Simulation summary

| crystal | case | method | remark | change in adsorption energy from the clean surface (positive if weaker) [eV] |
|---|---|---|---|---|
| CH3CH(CH3)OH adsorbed on Ru(0001) precovered with 1.3 hfac per nm² | 1.59 nm² cell, hfac: hexafluoroacetylacetonate | RPBE//rev-vdW-DF2 | the same calculation in rev-vdW-DF2 missed its lab check on clean surfaces; the clean surface's cell may differ in width | -0.26 |
| Rh(EtCp)(CO)2 adsorbed on Rh(111) precovered with 5.7 NH per nm² | 1.57 nm² cell | optB88-vdW//rev-vdW-DF2 | the same calculation in rev-vdW-DF2 missed its lab check on clean surfaces; it may split as it lands | 0.88 |